First-principles data

* bare TiN(100), Cl atom (bonded to Ti of the surface) of the adsorbed product of the step TiCl4 → TiCl3* + Cl*, coverage 0.86 per nm²: r2SCAN ΔSCF on r2SCAN+rVV10 geometries (remark: its lab check passed, but had no case like this; not fully relaxed in its magnetic state; the product may have lower forms) Cl 2p3/2 core-level binding energy (CLBE, Fermi-level reference, aligned to one measured peak) 197.95 eV
* bare, unpassivated ($\bar{1}$11) surface of the monoclinic polymorph of ZrO$_{2}$, Cl atom (in Cl3Ti; bonded to Ti, and to Zr of the surface) of the adsorbed product of the step TiCl3* → TiCl2* + Cl* (earlier: TiCl4 dissociates at its bond to Cl), surface concentration Γ = 0.75 nm⁻²: HSE06 ΔSCF on r2SCAN+rVV10 geometries (remark: its lab check passed, but had no case like this; the product may have lower forms) Cl 2p3/2 BE (vs. E$_{vac}$ of the adsorbate-free surface, one-point calibration to experiment) 204.44 eV